DFT results

[harmonic transition-state theory on rev-vdW-DF2] step c-[CH2CH2CH2CHCHCH](ad) → chd(ad) + H(ad) on the (211) facet of Rh, chd: 1,3-cyclohexadiene (remark: this method missed its lab check on barriers): log10 of the rate constant of the forward reaction in s⁻¹ at 200 °C = 10.8, log10 of the rate constant of the forward reaction in s⁻¹ at 300 °C = 11.1, log10 of the rate constant of the forward reaction in s⁻¹ at 400 °C = 11.4, 300 °C reverse rate constant per site at unit coverages, log10(k/s⁻¹) = 7.1
[harmonic transition-state theory on RPBE//rev-vdW-DF2] HCN* → CH* + N* on Ir(111): log10 of the rate constant of the forward reaction in s⁻¹ at 200 °C = 3.8, log10 of the rate constant of the forward reaction in s⁻¹ at 300 °C = 5.5, log10 of the rate constant of the forward reaction in s⁻¹ at 400 °C = 6.6, 300 °C reverse rate constant per site at unit coverages, log10(k/s⁻¹) = -1.5, log₁₀ of the surface reaction probability per collision from the gas phase at 300 °C = -6.0
[harmonic transition-state theory on optB88-vdW//rev-vdW-DF2] CH3CH(CH2)NC(CH2)NC(CH3)CH3(ads) → CH3CH(CH2)NC(CH2)N(ads) + CH3CCH3(ads) on mixed-terminated (Ni/Si) NiSi(111) (remark: the same calculation in rev-vdW-DF2 missed its lab check on barriers; the surface itself rearranges): log10 of the rate constant of the forward reaction in s⁻¹ at 200 °C = 7.7, log10 of the rate constant of the forward reaction in s⁻¹ at 300 °C = 9.1, log10 of the rate constant of the forward reaction in s⁻¹ at 400 °C = 10.0
[harmonic transition-state theory on r²SCAN+rVV10//rev-vdW-DF2] the reaction HF* → F* + H* on Mo/N-terminated β-Mo2N(001) (remark: the same calculation in rev-vdW-DF2 missed its lab check on barriers): log10 of the rate constant of the forward reaction in s⁻¹ at 200 °C = 13.0, log10 of the rate constant of the forward reaction in s⁻¹ at 300 °C = 13.1, log10 of the rate constant of the forward reaction in s⁻¹ at 400 °C = 13.0, 300 °C reverse rate constant per site at unit coverages, log10(k/s⁻¹) = -0.4, log₁₀ of the surface reaction probability per collision from the gas phase at 300 °C = 0.0
[harmonic transition-state theory on rev-vdW-DF2] reaction Ti(N(CH3)2)2(NH)* + H* → Ti(N(CH3)2)(NH)* + HN(CH3)2* on N/Ti-terminated TiN(100) (remark: this method missed its lab check on barriers; the saddle is only one stage's, and another may be higher; DFT didn't follow the whole path): log10 of the forward rate constant in s⁻¹ at 200 °C, per site at unit coverages = -3.7, log10 of the forward rate constant in s⁻¹ at 300 °C, per site at unit coverages = -0.6, log10 of the forward rate constant in s⁻¹ at 400 °C, per site at unit coverages = 1.6, 300 °C reverse rate constant per site at unit coverages, log10(k/s⁻¹) = 6.2
[harmonic transition-state theory on r²SCAN+rVV10//rev-vdW-DF2] reaction Ru(cymene)(tmm)* + O* → Ru(cymene)* + CH2C(CH2)CH2O* on Ru(0001), cymene: p-cymene, tmm: trimethylenemethane (remark: the same calculation in rev-vdW-DF2 missed its lab check on barriers; the path may rise further; only an estimate, as no saddle converged): log10 of the forward rate constant in s⁻¹ at 200 °C, per site at unit coverages = -0.5, log10 of the forward rate constant in s⁻¹ at 300 °C, per site at unit coverages = 2.0, log10 of the forward rate constant in s⁻¹ at 400 °C, per site at unit coverages = 3.7, 300 °C reverse rate constant per site at unit coverages, log10(k/s⁻¹) = -13.9
[harmonic transition-state theory on optB88-vdW//rev-vdW-DF2] SiH* dissociation to H* and Si* on the Mo(321) surface (remark: the same calculation in rev-vdW-DF2 missed its lab check on barriers): log10 of the rate constant of the forward reaction in s⁻¹ at 200 °C = 12.8, log10 of the rate constant of the forward reaction in s⁻¹ at 300 °C = 12.9, log10 of the rate constant of the forward reaction in s⁻¹ at 400 °C = 12.9, 300 °C reverse rate constant per site at unit coverages, log10(k/s⁻¹) = 6.9
[harmonic transition-state theory on r²SCAN+rVV10//rev-vdW-DF2] reaction CH2C* → CH2* + C* on Si-terminated HfSi(210) (axes b < c < a) (remark: the same calculation in rev-vdW-DF2 missed its lab check on barriers): log10 of the rate constant of the forward reaction in s⁻¹ at 200 °C = -9.4, log10 of the rate constant of the forward reaction in s⁻¹ at 300 °C = -5.4, log10 of the rate constant of the forward reaction in s⁻¹ at 400 °C = -2.7
[harmonic transition-state theory on r²SCAN+rVV10//rev-vdW-DF2] elementary step cyclo[C(C)CCHCHCH]_ads → CCHCHCHCC_ads at the Al/Sc-terminated Al3Sc(111) surface (remark: the same calculation in rev-vdW-DF2 missed its lab check on barriers): log10 of the rate constant of the forward reaction in s⁻¹ at 200 °C = 5.0, log10 of the rate constant of the forward reaction in s⁻¹ at 300 °C = 6.6, log10 of the rate constant of the forward reaction in s⁻¹ at 400 °C = 7.7, log10 of the reverse rate constant in s⁻¹ at 300 °C = 10.8
[harmonic transition-state theory on RPBE//rev-vdW-DF2] elementary step Al(C2H5)3Cl* + Rh(PF3)2* → Al(C2H5)2Cl* + Rh(C2H5)(PF3)2* on Al/Rh-terminated RhAl(110) (remark: only an estimate, as no saddle converged; further bonds break past the saddle): log10 of the forward rate constant in s⁻¹ at 200 °C, per site at unit coverages = -0.1, log10 of the forward rate constant in s⁻¹ at 300 °C, per site at unit coverages = 2.1, log10 of the forward rate constant in s⁻¹ at 400 °C, per site at unit coverages = 3.6, 300 °C reverse rate constant per site at unit coverages, log10(k/s⁻¹) = 2.8
[harmonic transition-state theory on optB88-vdW//rev-vdW-DF2] reaction Ti(N(CH3)2)(Cp)* → Ti(Cp)* + N(CH3)2* on Si-terminated C49-TiSi2(021) (axes a < c < b) (remark: the same calculation in rev-vdW-DF2 missed its lab check on barriers; no saddle was found on the path): log10 of the rate constant of the forward reaction in s⁻¹ at 200 °C = 12.2, log10 of the rate constant of the forward reaction in s⁻¹ at 300 °C = 12.5, log10 of the rate constant of the forward reaction in s⁻¹ at 400 °C = 12.8, 300 °C reverse rate constant per site at unit coverages, log10(k/s⁻¹) = 5.2
[harmonic transition-state theory on optB88-vdW//rev-vdW-DF2] reaction Ru(Me-amd)(CO)* → Ru(CO)* + Me-amd* on Al-terminated RuAl(100), Me-amd: N,N'-dimethylacetamidinate (remark: the same calculation in rev-vdW-DF2 missed its lab check on barriers): log10 of the rate constant of the forward reaction in s⁻¹ at 200 °C = 5.6, log10 of the rate constant of the forward reaction in s⁻¹ at 300 °C = 7.0, log10 of the rate constant of the forward reaction in s⁻¹ at 400 °C = 7.9
[harmonic transition-state theory on RPBE//rev-vdW-DF2] loss of one Cl atom from adsorbed SiCl4 to the surface, forming SiCl3* and Cl*, on Si-terminated Mo5Si3(110) (remark: the reactant is unbound in this method, so this means little): log10 of the rate constant of the forward reaction in s⁻¹ at 200 °C = 3.2, log10 of the rate constant of the forward reaction in s⁻¹ at 300 °C = 4.8, log10 of the rate constant of the forward reaction in s⁻¹ at 400 °C = 5.9
[harmonic transition-state theory on RPBE//rev-vdW-DF2] scission of chemisorbed CH2OH into adsorbed HCHO and adsorbed H on CsCl-type RuSi(110) with Ru/Si termination: log10 of the rate constant of the forward reaction in s⁻¹ at 200 °C = 7.0, log10 of the rate constant of the forward reaction in s⁻¹ at 300 °C = 8.0, log10 of the rate constant of the forward reaction in s⁻¹ at 400 °C = 8.7, 300 °C reverse rate constant per site at unit coverages, log10(k/s⁻¹) = 5.2
[harmonic transition-state theory on r²SCAN+rVV10//rev-vdW-DF2] the reaction SiHF* → SiF* + H* on Si-terminated tetragonal WSi2(112) (remark: the same calculation in rev-vdW-DF2 missed its lab check on barriers; the surface itself rearranges; the barrier may be too low, as DFT didn't follow the whole path): log10 of the rate constant of the forward reaction in s⁻¹ at 200 °C = 5.5, log10 of the rate constant of the forward reaction in s⁻¹ at 300 °C = 6.7, log10 of the rate constant of the forward reaction in s⁻¹ at 400 °C = 7.6, 300 °C reverse rate constant per site at unit coverages, log10(k/s⁻¹) = 5.0
[harmonic transition-state theory on rev-vdW-DF2] the reaction SiCl2F* → SiClF* + Cl* on Si-terminated hexagonal MoSi2(10-11) (remark: this method missed its lab check on barriers; the saddle has no imaginary mode on a rigid slab): log10 of the rate constant of the forward reaction in s⁻¹ at 200 °C = 11.5, log10 of the rate constant of the forward reaction in s⁻¹ at 300 °C = 11.6, log10 of the rate constant of the forward reaction in s⁻¹ at 400 °C = 11.7, 300 °C reverse rate constant per site at unit coverages, log10(k/s⁻¹) = 6.2